Formula & Space group & Case & Theory & Result \\
\hline
monoclinic Ag2ZnGa2S5 & No. 8 & ε_biax = -1.5% in the (001) plane & GGA-PBEsol & calculated direct band gap 0.535 eV \\
rhombohedral MnIr2Ga4 & No. 166 & - & BEEF-vdW & net magnetization 0.47 Bohr magnetons per atom \\